Calculated properties

At the rev-vdW-DF2 level, the cleavage of AlClI* into AlCl* and I* on Al/Cu-terminated η2-CuAl(001) (setting with b shortest and a longest) (remark: this method puts whole depositions too far uphill) shows a reaction energy (each species adsorbed separately) of -0.08 eV. At the HSE06-D3(BJ)//r²SCAN+rVV10 level, the reaction O-Sc(C5H5)2* + O3 → O-Sc(C5H5)(C5H5O3)* (oxidant's insertion; following O-H* + ScCp3 → O-Sc(C5H5)2* + CpH; the grafted Sc is bonded to one O and one OH of the surface) on α-cristobalite SiO₂(101) surface with a single-silanol density of 4.9 nm⁻² (1.63 nm² simulation cell) (remark: not checked against measurements) shows a reaction energy (from the separated reactants to the product) of -1.41 eV and a reaction energy (from the separated reactants to the product, at the best site found) of -1.49 eV. According to rev-vdW-DF2//r²SCAN+rVV10, the etch step (*Si)3SiBr + HCl(g) → (*Si)2SiBrCl + *SiH (HCl breaking the Si-Si back bond) on H-Si(111) surface with each top Si atom singly terminated (lateral cell size: 1.15 nm²) (remark: not checked against measurements; other bonds change too; the product probably lies well above its usual form) has a reaction energy (from the separated reactants to the product) of 1.24 eV. At the RPBE//rev-vdW-DF2 level, the reaction CH3OH* → CH2OH* + H* on Ru(10-15) precovered with 1.8 (Cp) per nm² (1.69 nm² cell) (remark: not checked against measurements) shows a reaction energy (each species adsorbed separately) of -0.17 eV. According to HSE06-D3(BJ)//r²SCAN+rVV10, the reaction O-H* + NbF5 → O-NbF4* + HF (first ligand exchange) on (0001) surface of α-Al₂O₃, hydroxylated with 15.3 bridging OH per nm² (computational cell spanning 1.37 nm^2) (remark: not checked against measurements) has a reaction energy (from the separated reactants to the separated products) of -1.56 eV, a reaction energy (from the separated reactants to the adsorbed products, before desorption) of -2.25 eV and a desorption energy of the gaseous product of 0.68 eV. According to rev-vdW-DF2, the splitting of adsorbed HfBr₄ into adsorbed HfBr₃ and one bromine adatom on the silicon-terminated (210) face of HfSi (axis lengths b < c < a) (remark: this method puts whole depositions too far uphill) has a reaction energy (each species adsorbed separately) of -0.04 eV. At the r²SCAN+rVV10//rev-vdW-DF2 level, the reaction Zr(CH3O)(MeCp)2(CH3)* → Zr(CH3O)(MeCp)2(CH2)* + H* on Al-terminated D023-ZrAl3(110) (remark: this method puts whole depositions too far uphill) shows a reaction energy (each species adsorbed separately) of -0.76 eV. According to rev-vdW-DF2//r²SCAN+rVV10, the etch step *Ir + *OH + HCl(g) → *Ir-Cl + H2O(g) (HCl turning OH into H2O; once the site has reacted with 1 HCl) on clean IrO₂(110) (in-plane supercell area: 1.20 nm2) (remark: not checked against measurements; other bonds change too) has a reaction energy (from the separated reactants to the separated products, at the best site found) of -0.22 eV. At the r²SCAN+rVV10//rev-vdW-DF2 level, BH₃(ads) → BH₂(ads) + H(ads) on the Pt(111) surface (remark: not checked against measurements) shows a reaction energy (each species adsorbed separately) of -0.21 eV. According to r²SCAN+rVV10//rev-vdW-DF2, the reaction SiN(C(CH3)(NCH(CH3)2))(CH(CH3)2)* → iPr-amd* + Si* on Ni/Si-terminated NiSi(010) (axes b < a < c) (iPr-amd: N,N'-diisopropylacetamidinate) (remark: not checked against measurements; the surface itself rearranges) has a reaction energy (each species adsorbed separately) of -0.35 eV. According to r²SCAN+rVV10//rev-vdW-DF2, HCOOH* → HCOO* + H* on Mo(110) already carrying 1.8 × 10¹⁴ CH₂CHCHCH₂/cm² (periodic surface cell of 1.12 square nanometres) (remark: not checked against measurements; the layer has a lower arrangement that the search missed) has a reaction energy (each species adsorbed separately) of -1.62 eV. According to r²SCAN+rVV10//rev-vdW-DF2, the reaction Ti(CH2)(CH3)* → Ti(CH3)* + CH2* on Si/Ti-terminated Ti5Si3(0001) (remark: this method puts whole depositions too far uphill; run without spin, with rev-vdW-DF2's change with spin added; the program warned about an electronic state) has a reaction energy (each species adsorbed separately) of -0.29 eV.